Calculated properties

rock-salt magnesia, Ga<sub>Mg</sub>-N<sub>O</sub> associate, charge 0, C4v symmetry, local vibrational mode: the only one, mainly a stretch of Ga-N by r2SCAN meta-GGA (remark: may lie within the host's longitudinal optical band) -> KE(defect N)/KE(mode) 0.70, squared amplitude of the normalized mass-weighted eigenvector on a Ga atom 1.92 Å from the defect N 0.03, tilt of the defect N atom's oscillation direction away from ⟨100⟩ 0 °
m-zirconium dioxide, Ge<sub>Zr</sub>-Si<sub>Zr</sub> associate, charge +1, C1 symmetry, local vibrational mode: the 3rd highest of 3 by r2SCAN meta-GGA (remark: may lie within the host's longitudinal optical band) -> KE(defect Si)/KE(mode) 0.37, KE(O)/KE(mode) for O at 1.68 Å from defect Si (higher ratio of 2 such atoms) 0.25, mode kinetic energy fraction on O at 1.68 Å from the defect Si atom (lower value of 2 such neighbors) 0.20, mode kinetic energy fraction on O at 1.64 Å from the defect's Si 0.05
4H-silicon carbide, Cl<sub>C</sub>-P<sub>Si</sub> associate, 4H polytype, charge 0, Cs symmetry, local vibrational mode: the 2nd highest of 3, mostly of atoms other than the defect's P, in a phonon gap by r2SCAN meta-GGA -> squared amplitude of the normalised mass-weighted eigenvector on a C atom 1.81 Å from the defect P, 3rd largest of 3 such values 0.03
wurtzite gallium(III) nitride, As<sub>N</sub>-B<sub>Ga</sub> associate, charge +4, C1 symmetry, local vibrational mode: the 5th highest of 5 found about its light atoms, in a phonon gap by r2SCAN meta-GGA (remark: further local modes may be missing) -> mode kinetic energy fraction on N at 1.47 Å from the defect's B 0.28, mode kinetic energy fraction on N at 1.44 Å from the defect's B 0.24, KE(defect B)/KE(mode) 0.19, mode kinetic energy fraction on As at 1.95 Å from the defect's B 0.02
cubic yttria (space group Ia-3), Si<sub>Y</sub>-V<sub>O</sub> associate, charge +1, C1 symmetry, local vibrational mode: the 3rd highest of 3, mainly a stretch of O-Si by r2SCAN meta-GGA (remark: may lie within the host's longitudinal optical band) -> mode kinetic energy fraction on O at 1.74 Å from the defect's Si 0.22, fraction of the mode's kinetic energy on a nearby O atom (larger contribution of 2 such atoms) 0.19, KE(defect Si)/KE(mode) 0.14, fraction of the mode's kinetic energy on a nearby O atom (smaller contribution of 2 such atoms) 0.08, mode kinetic energy fraction on O at 1.73 Å from the defect's Si 0.06
2H-tungsten diselenide, V<sub>Se</sub>-H<sub>i</sub> associate, 2H polytype, at the measured lattice, charge 0, Cs symmetry, local vibrational mode: the 3rd highest of 3, a bend or wag of H across its bonds to W and W by r2SCAN meta-GGA -> KE(defect H)/KE(mode) 0.97, angle between the c axis and the displacement of the defect H atom 74 °
cubic indium(III) phosphide (space group F-43m), B<sub>In</sub>-H<sub>i</sub> associate, charge +1, C3v symmetry, local vibrational mode: the 5th highest of 10, mostly of atoms other than the defect's H and B by r2SCAN meta-GGA -> kinetic energy fraction of the mode localised on the largest contributor of the 3 P neighbours at 1.97 Å from the defect B 0.30, squared amplitude of the normalized mass-weighted eigenvector on a P atom 1.97 Å from the defect B, 2nd largest of 3 such values 0.30, squared amplitude of the normalised mass-weighted eigenvector on a P atom 1.97 Å from the defect B, 3rd largest of 3 such values 0.30, KE(defect B)/KE(mode) 0.03
ZB gallium(III) arsenide, Be<sub>Ga</sub>-N<sub>As</sub> associate, charge -1, C3v symmetry, local vibrational mode: the highest of 4, shared by the defect's N and Be by r2SCAN meta-GGA -> KE(defect N)/KE(mode) 0.58, KE(defect Be)/KE(mode) 0.41, tilt of the defect N atom's oscillation direction away from ⟨111⟩ 0 °